First-principles data

neutral Co atom interacting with a second neutral Co atom in vacuum, lowest electronic state found, relative to the separate atoms | scalar-relativistic LDA (remark: not checked against measurements) | pair interaction energy at an interatomic distance of 2 Å -4.097 eV
cyclo[CH(O)CHCHCHCHCH] adsorbed on Rh(111) | rev-vdW-DF2 (remark: this method missed its lab check) | ΔE_f (vs. H2O(g), CH4(g), H2(g)) 5.18 eV
amorphous InGaZnO4 (cooled at 270 K/ps), Ga atom (bonded to 5 O; 3.80 Å from the defect) at an O vacancy (charge +2; the missing O was bonded to 1 In and 2 Ga; nearest metals Ga at 2.1 Å, In at 2.2 Å, Ga at 2.4 Å, Zn at 3.0 Å and Ga at 3.0 Å) | DFT-r2SCAN (remark: such values missed their lab check; a learned potential made the glass; includes a lasting rearrangement of the glass) | C_Q(⁷¹Ga) -19.5 MHz | asymmetry parameter η of the electric field gradient tensor 0.87
α-cristobalite SiO2(101) slab bearing 4.9 single silanols (≡Si-OH) per square nanometer of surface, band of the antisymmetric C-H stretch of CH3 bonded to N (the higher in wavenumber of 2 such; 3 modes per cell) at the reacting site after the step O-H* + HfCp(NMe2)3 → O-Hf(C5H5)(NMe2)2* + HNMe2, 1.6 nm² cell | rev-vdW-DF2 (remark: not checked against measurements; the product may have lower forms) | per-cell infrared absorption intensity for light polarized normal to the surface 4.8 km/mol
gaseous PtOF2⁻, doublet, anion of: difluorooxoplatinum | ωB97X-D3(BJ) | zero-point energy correction 0.157 eV
Cl substituting for Si at the (103)[010] symmetric tilt grain boundary in C11b MoSi2, one solute atom per 0.99 nm² | RPBE (remark: not checked against measurements) | min E_seg vs. substitutional solute in bulk MoSi2 (E_seg < 0: segregation favored) -1.22 eV
amorphous Al2O3 on amorphous InGaZnO4, O atom (bonded to 1 Ga at 1.83 Å, 1 Zn at 2.04 Å and 1 In at 2.09 Å; 4.9 Å into the amorphous InGaZnO4 from the interface) in a stack | HSE06 ΔSCF (remark: atoms' shifts narrowly missed their lab check; one small model of the interface) | O 1s core-electron binding energy shift (ΔCEBE), with the a-InGaZnO4 interior average set to zero -0.45 eV
a-Si3N4 with 4.3 NH2/nm² and 4.3 NH/nm², reaction [C5H7O2]* + HfCp(OMe)3 → OMe* + [C5H7O2]Hf(C5H5)(OMe)2 (HfCp(OMe)3 = (cyclopentadienyl)trimethoxohafnium) at a full inhibitor layer of acetylacetone (enol) (bound by Hacac + NH2* → C5H7O2* + NH3; 3.4 per nm²), 1.16 nm² cell, gas at 10 Pa | transition-state theory on ωB97M-V//r2SCAN+rVV10 (remark: not checked against measurements; from a constrained structure, not a true saddle; its edge-sharing tetrahedra may be unusually reactive; one patch of a glass that a learned potential made; the final products' energy is unknown; the slab has a lower form; with estimated vibrations) | log10 of net reaction events per site per second at 150 °C, disregarding competing reactions -45.8 | log10 of net reaction events per site per second at 250 °C, disregarding competing reactions -38.1 | log10 of net reaction events per site per second at 350 °C, disregarding competing reactions -32.9
Cl-terminated Si(001)-(2×1) with a subsurface P neighbour (one atom, just below the reaction site), reaction SiH4(g) + Cl* → H* + SiH3Cl(g) (exchange with a surface group; the two bonds swap partners) at a surface Si atom, 2.36 nm² cell | transition-state theory on RPBE//r2SCAN+rVV10 (remark: not checked against measurements) | log10 of the gas-surface reaction rate in s⁻¹ per free site at a reactant gas pressure of 1 Torr and 400 °C -12.5 | log10 of the gas-surface reaction rate in s⁻¹ per free site at a reactant gas pressure of 1 Torr and 600 °C -8.9 | log10 of the gas-surface reaction rate in s⁻¹ per free site at a reactant gas pressure of 1 Torr and 800 °C -6.6 | log10 of the gas-surface reaction rate in s⁻¹ per free site at a reactant gas pressure of 1 Torr and 1000 °C -5.0
hexagonal lanthanum(III) oxide [#164], F–vacancy complex (F_O–Vac_La), charge -2, on the O site with 4 La at 2.37 to 2.45 Å, atom: O with 3 La at 2.28 to 2.32 Å, 2.5 Å from the defect | HSE06 ΔSCF on r2SCAN geometries (remark: such values missed their lab check) | O 1s binding energy shift with respect to the corresponding site in the pristine bulk -0.64 eV | ΔE_B(O 1s) relative to the perfect-crystal O site average -0.51 eV
polar orthorhombic (Pca21) ZrO2 with Al on 12.5% of the cation sites and F on 6.25% of the anion sites, stress-free, one quasi-random Zr28Al4O60F4 cell, single domain, axis 1 the long one and 3 along the polarization as counted from fluorite | r2SCAN+rVV10 (remark: the polar phase is strongly distorted; a more distorted form of the stress-free polar phase is lower) | clamped-ion piezoelectric constant e33 0.38 C m⁻² | ion-relaxation contribution to e33 -2.86 C m⁻² | elastic stiffness coefficient C33, clamped-ion contribution 432 GPa
TiF3/C54-TiSi2(111) (Si-terminated) | optB88-vdW//rev-vdW-DF2 (remark: the same calculation in rev-vdW-DF2 missed its lab check on binding energies) | ΔG_ads (harmonic approximation, 200 °C, 10 Pa) -0.53 eV | ΔG_ads (harmonic approximation, 300 °C, 10 Pa) -0.28 eV | ΔG_ads (harmonic approximation, 400 °C, 10 Pa) -0.04 eV